{"formula": "monoclinic HfO2", "sg": "P21/c", "case": "F on O's site next to Y on Hf's site, charge +1, spin 1/2, on the O site with 3 Hf at a mean 2.08 Å, about C1 symmetry, nucleus: O with 3 Hf at 2.06 to 2.17 Å, 2.51 Å from the atom with the most spin", "xc": "HSE06", "p contribution to the site's PAW-sphere spin magnetisation [electrons]": 0.154}
{"formula": "corundum (Al₂O₃)", "case": "substitutional Ir on the Al site, charge -1, spin 1/2, about C1 symmetry, nucleus: O with 3 Al at 1.78 to 1.93 Å and 1 Ir at 2.27 Å, 2.27 Å from the atom with the most spin", "xc": "HSE06", "p contribution to the site's PAW-sphere spin magnetisation [electrons]": 0.093}
{"formula": "beta-Ga₂O₃", "sg": "C2/m, #12", "case": "substitutional Pb on the Ga site, charge 0, spin 1/2, on the Ga site with 6 O at a mean 2.00 Å, about Cs symmetry, nucleus: O with 2 Ga at 1.83 to 1.93 Å and 1 Pb at 2.20 Å, 2.2 Å from the atom with the most spin, mean of 2 alike", "xc": "HSE06", "remark": "this charge is never the stable one", "p contribution to the site's PAW-sphere spin magnetisation [electrons]": 0.121}
{"formula": "h-BN", "case": "substitutional Mg on the B site adjacent to antisite B on the N sublattice, at the measured lattice, charge 0, spin 1/2, about C1 symmetry, nucleus: N with 3 B at 1.41 to 1.46 Å, 2.67 Å from the atom with the most spin", "xc": "HSE06", "p contribution to the site's PAW-sphere spin magnetisation [electrons]": 0.020}
{"formula": "α-quartz O₂Si", "case": "substitutional S on the O site adjacent to substitutional As on the Si site, charge 0, spin 1/2, about C1 symmetry, nucleus: O with 2 Si at 1.62 Å, 2.94 Å from the atom with the most spin", "xc": "HSE06", "p contribution to the site's PAW-sphere spin magnetisation [electrons]": 0.006}
{"formula": "wurtzite AlN", "sg": "P63mc", "case": "Ga on Al's site next to Li on Al's site, charge 0, spin 1, about Cs symmetry, nucleus: Li with 4 N at 1.90 to 2.27 Å, part of the defect, 2.21 Å from the atom with the most spin", "xc": "HSE06", "p contribution to the site's PAW-sphere spin magnetisation [electrons]": 0.007}
{"formula": "m-O₂Zr", "case": "substitutional Sc on the Zr site adjacent to substitutional F on the O site, charge +1, spin 1/2, on the O site with 3 Zr at a mean 2.09 Å, about C1 symmetry, nucleus: O with 3 Zr at 2.05 to 2.17 Å, 2.74 Å from the atom with the most spin", "xc": "HSE06", "p contribution to the site's PAW-sphere spin magnetisation [electrons]": 0.036}
{"formula": "periclase (MgO)", "case": "missing Mg atom adjacent to substitutional Ga on the Mg site, charge +2, spin 3/2, about C2v symmetry, nucleus: O with 5 Mg at 2.13 to 2.23 Å, with the most spin, mean of 2 alike", "xc": "HSE06", "p contribution to the site's PAW-sphere spin magnetisation [electrons]": 0.613}
{"formula": "HfO₄Si", "sg": "I4₁/amd, #141", "case": "substitutional N on the O site adjacent to substitutional N on the O site, charge -1, spin 1/2, about C1 symmetry, nucleus: N with 1 Si at 1.65 Å and 2 Hf at 2.03 to 2.19 Å, part of the defect, 2.74 Å from the atom with the most spin", "xc": "HSE06", "remark": "this charge is never the stable one", "p contribution to the site's PAW-sphere spin magnetisation [electrons]": 0.104}
{"formula": "sinoite (N₂OSi₂)", "case": "antisite O on the N sublattice adjacent to substitutional Al on the Si site, charge +1, spin 1/2, about C1 symmetry, nucleus: O with 2 Si at 1.61 to 1.64 Å, 2.72 Å from the atom with the most spin", "xc": "HSE06", "p contribution to the site's PAW-sphere spin magnetisation [electrons]": 0.026}
{"formula": "cubic In₂O₃", "case": "substitutional Zn on the In site adjacent to substitutional Ga on the In site, charge 0, spin 1/2, on the In site with 6 O at a mean 2.18 Å and the In site with 6 O at a mean 2.19 Å, about C1 symmetry, nucleus: O with 1 Ga at 1.97 Å and 2 In at 2.20 to 2.23 Å, 2.74 Å from the atom with the most spin", "xc": "HSE06", "remark": "a lower, rearranged state exists", "p contribution to the site's PAW-sphere spin magnetisation [electrons]": 0.048}
{"formula": "C-type O₃Y₂", "case": "substitutional Si on the Y site adjacent to substitutional Ca on the Y site, charge -1, spin 1/2, on the Y site with 6 O at a mean 2.28 Å and the Y site with 6 O at a mean 2.28 Å, about C1 symmetry, nucleus: O with 4 Y at 2.22 to 2.37 Å, 2.37 Å from the atom with the most spin", "xc": "HSE06", "remark": "this charge is never the stable one", "p contribution to the site's PAW-sphere spin magnetisation [electrons]": 0.012}
{"formula": "HfO₄Zr", "sg": "Pc, #7", "case": "substitutional N on the O site adjacent to substitutional Al on the Zr site, polar orthorhombic phase, Hf and Zr in alternate (001) planes, charge +1, spin 1/2, on the O site with 1 Hf and 2 Zr at a mean 2.11 Å, about C1 symmetry, nucleus: O with 1 Al at 1.92 Å and 2 Hf at 2.06 to 2.13 Å, 2.68 Å from the atom with the most spin", "xc": "HSE06", "p contribution to the site's PAW-sphere spin magnetisation [electrons]": 0.013}
{"formula": "wurtzite GaN", "case": "native N interstitial adjacent to substitutional Fe on the Ga site, charge 0, spin 2, about Cs symmetry, nucleus: N with 3 Ga at 1.92 to 1.95 Å and 1 Fe at 1.99 Å, 1.99 Å from the atom with the most spin, mean of 2 alike", "xc": "HSE06", "p contribution to the site's PAW-sphere spin magnetisation [electrons]": 0.067}
{"formula": "tetragonal SrTiO3", "sg": "I4/mcm", "case": "Os on Ti's site, charge +2, spin 1, about C1 symmetry, nucleus: O with 1 Os at 1.96 Å, 1 Ti at 1.98 Å and 2 Sr at 2.74 to 2.75 Å, 1.96 Å from the atom with the most spin", "xc": "HSE06", "remark": "some of the distortion may be the host's own", "p contribution to the site's PAW-sphere spin magnetisation [electrons]": 0.073}
{"formula": "beta-Si3N4", "sg": "P63/m", "case": "Re on Si's site, charge +2, spin 1/2, about Cs symmetry, nucleus: N with 2 Si at 1.79 Å and 1 Re at 1.87 Å, 1.87 Å from the atom with the most spin", "xc": "HSE06", "p contribution to the site's PAW-sphere spin magnetisation [electrons]": 0.108}